Simulation summary

| crystal | space group | case | theory | remark | result |
|---|---|---|---|---|---|
| hexagonal Li3P | - | (10-10) facet, 10.9 Å thin film | MACE-MPA-0+D3(BJ) (machine-learned potential) | - | surface energy 1.8 J/m2 |
| ZnCdSeS | Pm | - | Stillinger-Weber (force field) | - | energy of mixing from Zn2SeS and Cd2SeS in the Pmn21 structure 11.74 meV/atom |
| hafnium zirconium titanium oxide Hf2ZrTiO8 | C2/m | Va_Hf^{0}, 36 atoms/cell | PBE | - | mean outward shift of the defect site's first shell of neighbours 0.164 Å; largest shift of a host atom 0.364 Å |
| W2S3Se | P3m1 | As_Se, sublattice concentration 1/4 | PBE+D3(BJ) | - | substitution energy 1.6 eV |
| vacancy-ordered double perovskite Rb2WCl6 | Fm-3m | (111) surface, 11.4 Å film | PBE | - | density of states within about 0.2 eV of the Fermi level 1.251 states/eV per atom |
| CuPt-ordered Ga2PAs | R3m | Si substituting for Ga (next to 1 As and 3 P), 25% Si | LDA | doubtful | net spin moment of the cell 0.000 μB; largest spin moment on one atom 0.000 μB |
| β-Y2Si2O7 | - | (110) facet, 5.4 Å thin film | MACE-MPA-0 (machine-learned potential) | - | surface energy 1.1 J/m2 |
| intermetallic In2AgSn | P4/mmm | - | PBE | doubtful | mean Fermi velocity 7.909 10⁵ m/s |
| iron bromide FeBr3 | R-3 | Br_i^{0}, 32 atoms/cell | rev-vdW-DF2 | doubtful | net spin moment of the cell 0.059 μB; largest spin moment on one atom 3.529 μB |
| TaW3 | Cmmm | (010) surface, 4.5 Å film | rev-vdW-DF2 | doubtful: it includes the strain energy of another functional's geometry | surface energy 3.3 J/m2 |
| alpha-cristobalite-like CO2 | P41212 | (100) facet, 8.0 Å thin film | LDA | - | calculated band gap 4.3 eV |
| HfGeSi4N8 | Pm | - | PBEsol | - | density 4.768 g/cm³; mean distance to the nearest neighbour 1.767 Å; lattice constant a 7.870 Å; lattice constant b 3.018 Å; lattice constant c 7.885 Å; β of the conventional cell 117.8 ° |
| SnSSe | C2/m | 2D sheet, 2 layers thick | PBE+D3(BJ) | - | electron affinity 5.2 eV |
| ZrSnS2Se2 | Pm | 2D sheet, 2 layers thick | LDA | doubtful | work function 6.3 eV |
| Ni2GeSi | Pmc21 | (010) facet, 16.9 Å thin film | r²SCAN+rVV10 | - | density of states at the Fermi level 0.432 states/eV per atom |
| magnesium cadmium zinc sulfide Mg2CdZn3S6 | P3m1 | Va_S^{0} (site 6 of 6), relative to the pure elements, supercell of 36 atoms | PBE | - | formation energy 3.5 eV |